DFT results

At the SevenNet-l3i5 (machine-learned potential) level, Zn2In3MnS8 (R-3m, No. 166) shows a lowest optical phonon frequency at Γ (imaginary shown as negative) of 41.41 cm-1. According to r²SCAN+D3(BJ)-ATM, C10H8As3O6Nb (C2, No. 5) has an atomic volume of 13.7 A^3/atom.